- bare θ-TaN(0001), ending in Ta, surface Ta atom (bonded to H and 3 N; level with the adsorbate-free surface's top heavy atom) beside reacted MeOH (split into CH3O (on Ta) and H (on Ta)), coverage 1.12 per nm²: RPBE ΔSCF on r2SCAN+rVV10 geometries (remark: its lab check passed, but had no case like this; the surface is metastable, as it has a lower form; other products may be lower) Ta 4f7/2 BE shift from the substrate signal -0.84 eV